First-principles data

When high-pressure clinoenstatite (magnesium metasilicate) (C2/c, monoclinic) is calculated with DFT (r2SCAN), the thermal-expansion term (dE_g/dT)_TE at room temperature is -0.14 meV/K, the thermal-expansion term of the zero-point band-gap renormalisation is -61 meV and the thermal expansion contribution to the band gap renormalization at room temperature (including zero-point expansion) is -82 meV.

We ran DFT (r2SCAN) on the mercury beryllium telluride Hg3BeTe4 (I-42m, tetragonal) and found that its electron-phonon contribution to the band gap temperature coefficient at room temperature (fixed lattice) is 0.18 meV/K, its fixed-lattice el-ph contribution to ΔE_g(ZPR) is -17 meV and its vibrational correction to the static bandgap at room temperature without lattice expansion is 39 meV.

We ran DFT (r2SCAN) on indium orthovanadate (InVO4) (Cmcm, orthorhombic) and found that its bandgap temperature coefficient dE_g/dT at room temperature is -0.68 meV/K, its energy gap shift due to zero-point motion is -478 meV, its E_g(300 K) − E_g(static lattice) is -594 meV, its E_g(300 K) − E_g(0 K) is -116 meV and its Tr(ε_∞)/3 is 3.90.

When the strontium calcium oxide Sr2CaO3 (P-3m1, trigonal) is calculated with DFT (r2SCAN), the thermal-expansion term (dE_g/dT)_TE at room temperature is 0.03 meV/K, the thermal-expansion term of the zero-point band-gap renormalisation is 6 meV and the thermal expansion contribution to the band gap renormalization at room temperature (including zero-point expansion) is 13 meV.

When Ga4 Ge1 Sb2 Se1 (I-42m, tetragonal) is calculated with DFT (r2SCAN), the electron-phonon contribution to the band gap temperature coefficient at room temperature (fixed lattice) is -0.19 meV/K, the fixed-lattice el-ph contribution to ΔE_g(ZPR) is -25 meV and the vibrational correction to the static bandgap at room temperature without lattice expansion is -67 meV.

When zinc-blende GaSb (F-43m) is calculated with DFT (r2SCAN), the bandgap temperature coefficient dE_g/dT at room temperature is -0.33 meV/K, the energy gap shift due to zero-point motion is -45 meV, the E_g(300 K) − E_g(static lattice) is -114 meV, the E_g(300 K) − E_g(0 K) is -69 meV and the Tr(ε_∞)/3 is 15.20. Experiment gives GaSb (F-43m) an electronic permittivity of 14.4 (table mostly at 300 K).

When rock-salt cadmium monosulfide (Fm-3m, cubic) is calculated with DFT (r2SCAN), the electron-phonon contribution to the band gap temperature coefficient at room temperature (fixed lattice) is 0.40 meV/K, the fixed-lattice el-ph contribution to ΔE_g(ZPR) is -30 meV and the vibrational correction to the static bandgap at room temperature without lattice expansion is 77 meV.

We ran DFT (r2SCAN) on Al1 P1 S1 Zn1 (R3m, rhombohedral) and found that its electron-phonon contribution to the band gap temperature coefficient at room temperature (fixed lattice) is -0.48 meV/K, its fixed-lattice el-ph contribution to ΔE_g(ZPR) is -124 meV and its vibrational correction to the static bandgap at room temperature without lattice expansion is -216 meV.

When the barium strontium zinc phosphide BaSrZnP2 (Cmc2_1, orthorhombic) is calculated with DFT (r2SCAN), the bandgap temperature coefficient dE_g/dT at room temperature is -0.15 meV/K, the energy gap shift due to zero-point motion is -61 meV, the E_g(300 K) − E_g(static lattice) is -89 meV, the E_g(300 K) − E_g(0 K) is -28 meV and the Tr(ε_∞)/3 is 8.70.

When Fe1 P4 Si4 (P1, triclinic) is calculated with DFT (r2SCAN), the bandgap temperature coefficient dE_g/dT at room temperature is -0.24 meV/K, the energy gap shift due to zero-point motion is -78 meV, the E_g(300 K) − E_g(static lattice) is -116 meV, the E_g(300 K) − E_g(0 K) is -38 meV and the Tr(ε_∞)/3 is 14.70.

We ran DFT (r2SCAN) on lithium aluminum molybdate (LiAlMo2O8) (P-1, triclinic) and found that its thermal-expansion term (dE_g/dT)_TE at room temperature is 0.12 meV/K, its thermal-expansion term of the zero-point band-gap renormalisation is 21 meV and its thermal expansion contribution to the band gap renormalization at room temperature (including zero-point expansion) is 52 meV.

We ran DFT (r2SCAN) on ordered W0.75Mo0.25Se2 (P-6m2, hexagonal) and found that its electron-phonon contribution to the band gap temperature coefficient at room temperature (fixed lattice) is -0.20 meV/K, its fixed-lattice el-ph contribution to ΔE_g(ZPR) is -30 meV and its vibrational correction to the static bandgap at room temperature without lattice expansion is -71 meV.

When 2H-carborundum (P6_3mc, hexagonal) is calculated with DFT (r2SCAN), the thermal-expansion term (dE_g/dT)_TE at room temperature is -0.01 meV/K, the thermal-expansion term of the zero-point band-gap renormalisation is 6 meV and the thermal expansion contribution to the band gap renormalization at room temperature (including zero-point expansion) is 5 meV.

We ran DFT (r2SCAN) on the strontium hafnium oxide Sr2Hf3O8 (C2/m, monoclinic) and found that its bandgap temperature coefficient dE_g/dT at room temperature is -0.80 meV/K, its energy gap shift due to zero-point motion is -578 meV, its E_g(300 K) − E_g(static lattice) is -706 meV, its E_g(300 K) − E_g(0 K) is -128 meV and its Tr(ε_∞)/3 is 3.50.

We ran DFT (r2SCAN) on Ba2 O6 Te1 Zn1 (Fm-3m, cubic) and found that its bandgap temperature coefficient dE_g/dT at room temperature is -0.70 meV/K, its energy gap shift due to zero-point motion is -376 meV, its E_g(300 K) − E_g(static lattice) is -498 meV, its E_g(300 K) − E_g(0 K) is -122 meV and its Tr(ε_∞)/3 is 4.30.

We ran DFT (r2SCAN) on monoclinic gallium sesquiselenide and found that its thermal-expansion term (dE_g/dT)_TE at room temperature is -0.08 meV/K, its thermal-expansion term of the zero-point band-gap renormalisation is -7 meV and its thermal expansion contribution to the band gap renormalization at room temperature (including zero-point expansion) is -25 meV.

When Cu1 O1 Se1 Y1 (P4/nmm, tetragonal) is calculated with DFT (r2SCAN), the thermal-expansion term (dE_g/dT)_TE at room temperature is -0.29 meV/K, the thermal-expansion term of the zero-point band-gap renormalisation is -35 meV and the thermal expansion contribution to the band gap renormalization at room temperature (including zero-point expansion) is -101 meV.

We ran DFT (r2SCAN) on half-Heusler ScNiSb (F-43m) and found that its electron-phonon contribution to the band gap temperature coefficient at room temperature (fixed lattice) is -0.17 meV/K, its fixed-lattice el-ph contribution to ΔE_g(ZPR) is -31 meV and its vibrational correction to the static bandgap at room temperature without lattice expansion is -63 meV.

When alpha-silver gallate is calculated with DFT (r2SCAN), the electron-phonon contribution to the band gap temperature coefficient at room temperature (fixed lattice) is -0.23 meV/K, the fixed-lattice el-ph contribution to ΔE_g(ZPR) is -171 meV and the vibrational correction to the static bandgap at room temperature without lattice expansion is -204 meV.

We ran DFT (r2SCAN) on ordered Mg0.25Cd0.75Te (Amm2, orthorhombic) and found that its electron-phonon contribution to the band gap temperature coefficient at room temperature (fixed lattice) is -0.39 meV/K, its fixed-lattice el-ph contribution to ΔE_g(ZPR) is -45 meV and its vibrational correction to the static bandgap at room temperature without lattice expansion is -141 meV.

When Cu2MgSiSe4 (Pmn21) is calculated with DFT (r2SCAN), the thermal-expansion term (dE_g/dT)_TE at room temperature is -0.10 meV/K, the thermal-expansion term of the zero-point band-gap renormalisation is -25 meV and the thermal expansion contribution to the band gap renormalization at room temperature (including zero-point expansion) is -41 meV.

When Zr2O(PO4)2 (Cmce) is calculated with DFT (r2SCAN), the thermal-expansion term (dE_g/dT)_TE at room temperature is 0.02 meV/K, the thermal-expansion term of the zero-point band-gap renormalisation is -26 meV and the thermal expansion contribution to the band gap renormalization at room temperature (including zero-point expansion) is -19 meV.

When MgAl2GeN4 (I-42m) is calculated with DFT (r2SCAN), the electron-phonon contribution to the band gap temperature coefficient at room temperature (fixed lattice) is -0.50 meV/K, the fixed-lattice el-ph contribution to ΔE_g(ZPR) is -360 meV and the vibrational correction to the static bandgap at room temperature without lattice expansion is -435 meV.

When Mg3HgS4 (Pmn21) is calculated with DFT (r2SCAN), the thermal-expansion term (dE_g/dT)_TE at room temperature is -0.06 meV/K, the thermal-expansion term of the zero-point band-gap renormalisation is -17 meV and the thermal expansion contribution to the band gap renormalization at room temperature (including zero-point expansion) is -5 meV.